low-density amorphous structure of InGaZnO4 at 5.24 grams per cubic centimetre, Ga atom (bonded to 4 O; 3.69 Å from the defect) at an O vacancy holding two H (charge +2; as one H on metal and a hydroxyl; the missing O was bonded to 2 Ga and 2 Zn; nearest metals Ga at 1.8 Å, Ga at 1.9 Å, Zn at 2.6 Å, Zn at 3.4 Å and Zn at 3.6 Å) | LAK on r2SCAN geometries (remark: such values missed their lab check; a learned potential made the glass; includes a lasting rearrangement of the glass) | ⁷¹Ga QCC (C_Q): -7.3 MHz
the gas-phase dissociative electron attachment e⁻ + CH2(SiMe3)2 → CH2SiMe3 + SiMe3⁻, parent molecule: bis(trimethylsilyl)methane | CCSD(T)//ωB97X-D3(BJ) (remark: not checked against measurements) | thermochemical threshold at 0 K: 3.04 eV